InO (space group I4/mmm), vacant In site, in the growth that favours it most
functional: r2SCAN with HSE06 band edges
remark: further charges may be stable
formation energy (E_F = E_g/2): 5.02 eV

GaN, Zn–Ca complex (Zn_Ga–Ca_Ga)
functional: HSE06
remark: the host may rearrange around Ca_Ga–Zn_Ga(+1)
metastable charge-state transition level (+/0) referenced to the VBM: 0.49 eV
metastable charge-state transition level (+/0) under the CBM: 2.71 eV